DFT results

compound & system & theory & remark & quadrupole coupling C_Q of ¹⁷O [MHz] & field-gradient asymmetry η \\
\hline
amorphous indium-gallium oxide (2:1 In:Ga) & O atom (bonded to 2 In and 1 Ga at 1.85 to 2.14 Å) (the higher in coupling of 2 such), defect-free, quenched sample 4 & DFT (r2SCAN) & such values missed their lab check; a learned potential made the glass & 4.84 & 0.40 \\